Calculated properties

[rev-vdW-DF2] the reaction MoO2Cl2* + H* → MoO2Cl* + HCl* on Si-terminated Mo3Si(110) precovered with 14.8 H per nm², 1.35 nm² cell (remark: the layer rearranges into a higher form than its reference, and a lower one may exist): dTS(Mo-Cl), breaking bond = 3.72 Å, chlorine-hydrogen distance in the activated complex (bond being formed) = 1.55 Å, modulus of the imaginary harmonic frequency of the transition structure on a rigid slab = 624 cm^-1, net QTAIM charge on the adsorbate in the transition state = -2.14 e, zero-point energy correction to the forward activation energy = -0.13 eV
[r2SCAN meta-GGA] amorphous ternary oxide containing indium and gallium in a mole ratio of 1 to 5, O atom (bonded to 1 In and 2 Ga; 2.49 Å from the defect) at an O vacancy holding one H (charge -1; as H on metal; the missing O was bonded to 1 In and 2 Ga; nearest metals Ga at 1.4 Å, Ga at 1.6 Å, In at 2.4 Å, Ga at 2.8 Å and Ga at 3.4 Å) (remark: not checked against measurements; a learned potential made the glass; metals trap two of the electrons, and in HSE06 such forms are almost never as stable as charge +1; without the cell's charged background, about 0.2 eV higher per unit of positive charge; with the core hole its sign may differ): initial-state O 1s core-level binding energy shift relative to the O average in the defect-free film = -0.52 eV, initial-state chemical shift of the O 1s XPS binding energy from the same atom's defect-free value = -0.24 eV
[r²SCAN+rVV10//rev-vdW-DF2] reaction Al(CH3)3* → Al(CH3)2* + CH3* on Al/Ni-terminated NiAl(110) precovered with 2.4 dmap per nm², 1.64 nm² cell, dmap: 1-dimethylamino-2-propoxide (remark: this method puts whole depositions too far uphill; the layer rearranges into a higher form than its reference, and a lower one may exist; the layer rearranges into a lower form than its reference; the layer has a lower arrangement that the search missed): ΔrE for separately adsorbed species = -0.69 eV
[HISS + one-dimensional multiphonon theory with HSE06 coupling] wurtzite GaN in P63mc, Al on Ga's site next to Li on Ga's site, net spin 1 μB at charge -1 and 0 μB at charge -2 (remark: from an extrapolated curve; other routes probably dominate; such values missed their lab check badly, and real capture can be far faster): direct nonradiative multiphonon hole capture cross section at room temperature, initial charge state -2 = 3.3e-17 cm²
[r2SCAN meta-GGA] amorphous phase of In-Ga-Zn-O with 3:2:1 cation stoichiometry, Ga atom (bonded to 5 O; 2.64 Å from the defect) at an O vacancy holding one H (charge +1; as H on metal; the missing O was bonded to 1 In, 2 Ga and 1 Zn; nearest metals Ga at 1.8 Å, In at 2.0 Å, Ga at 2.6 Å, Zn at 3.1 Å and Ga at 3.2 Å) (remark: not checked against measurements; a learned potential made the glass; without the cell's charged background, about 0.2 eV higher per unit of positive charge; with the core hole its sign may differ): initial-state Ga 1s core-level binding energy shift relative to the Ga average in the defect-free film = 0.26 eV, initial-state chemical shift of the Ga 1s XPS binding energy from the same atom's defect-free value = 0.15 eV
[DFT (PBEsol)] (101) surface of α-cristobalite SiO2 with 4.9 Q³ silanols/nm², band of the C-C stretch of CH bonded to two C and Hf (the lower in wavenumber of 2 such; one mode per cell) at the reacting site before the step O-Hf(C5H5)(OH)2* + H2O → O-Hf(OH)3* + CpH (earlier: HfCp(NMe2)3 binds at O-H and loses NMe2 as HNMe2, then H2O replaces the grafted group's NMe2 with OH, releasing HNMe2 (twice)), 1.6 nm² cell (remark: such values missed their lab check in r2SCAN+rVV10): wave number (harmonic) = 1133 cm^-1
[HSE06 ΔSCF] all-amorphous Al2O3-on-In3GaZn2O8 stack, O atom (bonded to 1 H at 1.00 Å and 2 In at 2.13 to 2.23 Å; bonded to the added H; 2.2 Å into the amorphous In3GaZn2O8 from the interface) at C on O's site with added H (charge +5; 0.7 Å into the amorphous In3GaZn2O8 from the interface) in a stack (remark: atoms' shifts narrowly missed their lab check; one small model of the interface; includes a wider rearrangement of the stack; an unsure alignment; atoms move off their sites): XPS binding-energy shift of O 1s from the same atom's defect-free value = 0.94 eV
[r2SCAN meta-GGA] amorphous In-Ga oxide (In:Ga = 1:2), O atom (bonded to 1 In and 2 Ga; 2.92 Å from the defect) at an O vacancy holding one H (charge -1; as H on metal; the missing O was bonded to 1 In and 2 Ga; nearest metals Ga at 1.6 Å, In at 1.7 Å, Ga at 2.1 Å, Ga at 3.2 Å and Ga at 3.8 Å) (remark: not checked against measurements; a learned potential made the glass; metals trap two of the electrons, and in HSE06 such forms are almost never as stable as charge +1; without the cell's charged background, about 0.2 eV higher per unit of positive charge; with the core hole its sign may differ): initial-state O 1s core-level binding energy shift relative to the O average in the defect-free film = -0.55 eV, initial-state chemical shift of the O 1s XPS binding energy from the same atom's defect-free value = -0.06 eV
[rev-vdW-DF2] (0001) face of 4H-SiC fully covered with OH, one on each surface Si atom, ordered monolayer of the aminosilane C12H29NSi (O-H* + R-SiMe2(NMe2) → O-SiMe2R* + HNMe2, R = octyl), 2.44 molecules per nm², 1 per cell (remark: this kind of calculation missed its lab check; on the hexagonally stacked one of this polytype's two terraces): height of the monolayer's topmost atom above that of the uncoated surface, excluding hydrogen atoms = 8.2 Å
[r2SCAN meta-GGA] monoclinic P21/c ZrO2 with 1.56% anion-site C doping and 1.56% of O sites vacant for charge compensation, stress-free, Zr32CO62 cell (remark: not checked against measurements): average high-frequency dielectric constant ε∞ = 4.97
[r2SCAN meta-GGA] O vacancy near an interface of the HfO2/SiO2/Si(001) stack, 1.7 Å into the amorphous SiO2 from interface 3, the second interface of SiO2 with HfO2, at a site bonded to 2 Si (remark: one site in one model; one charge is only metastable; the same calculation in HSE06 missed its lab check): +1/0 CTL with respect to the VBM of Si = -1.24 eV
[r²SCAN molecular dynamics] uncovered MgO(100) substrate, one impact of a neutral 50 eV Ar atom, incident along the normal, on a line that passes 1.09 Å from O at the top and 1.11 Å from Mg at the top, slab at 0 K, depths below the host's highest atom, negative above it (remark: the total energy wasn't well conserved; one trajectory, not a mean): kinetic energy of the target slab 23.1 fs into the simulation = 12.62 eV, kinetic energy of the target slab 32.2 fs into the simulation = 21.00 eV, kinetic energy of the target slab 125.9 fs into the simulation = 16.41 eV, kinetic energy of the target slab 169.5 fs into the simulation = 13.25 eV, kinetic energy of the target slab 202.3 fs into the simulation = 14.83 eV, kinetic energy of the target slab 234.2 fs into the simulation = 14.11 eV
[optB86b-vdW on r²SCAN geometries] trinickel silicide in No. 221, K diffusion by exchange with a vacancy, on Ni's site, paired with a vacancy of Ni (remark: not checked against measurements; activation energies built on it missed their lab check): Em (3D) = 2.08 eV, E_saddle,max (solute hops) − E_min (solute–vacancy pair) = 2.08 eV
[r²SCAN on r²SCAN+rVV10 geometries] hydroxylated monoclinic ZrO2 (-111) facet with 4.5 μ-OH groups per nm², C atom (bonded to 3 H and O) of intact adsorbed Hf(MeCp)2Me(OMe), coverage 0.75 per nm²: Q_Bader of C (ground state) = 0.49 e, final-state Bader charge of C, including the core-hole charge = -0.58 e, Bader electron gain ΔN of the adsorbate in response to core ionization (overestimates the transferred charge) = 0.13
[HSE06 hybrid DFT] m-HfO2, Tc incorporated on the Hf sublattice, charge 0, spin 3/2, about C1 symmetry, nucleus: Tc with 6 O at 1.93 to 2.16 Å, part of the defect and with the most spin (remark: not checked against measurements): CQ(⁹⁹Tc) = -10.1 MHz, nuclear quadrupole coupling asymmetry η = 0.11
[r2SCAN meta-GGA] AlSb (F-43m) with Si on 6.25% of the Sb sites (1.1×10²¹ cm⁻³), periodic array of neutral dopants, at the undoped r2SCAN+rVV10 lattice, no spin-orbit coupling (remark: the same calculation in HSE06 missed its lab check): hole effective mass from the plasma frequency = 0.446 m0, bare plasma frequency ωp = 1.82 eV